Calculated properties

| formula | symmetry | case | method | result |
|---|---|---|---|---|
| Ta3ReS6Se2 | No. 8 | point defect Sb_Se, on 1 of 4 sublattice sites | MS0 | DOS near EF (about ±0.4 eV) 0.305 states/eV per atom |
| MnFe6Co7 | No. 10 | - | LDA | DOS near EF (about ±0.4 eV) 0.968 states/eV per atom; DOS spin polarization near EF -46.05 %; maximum site-projected spin moment 2.650 μ_B |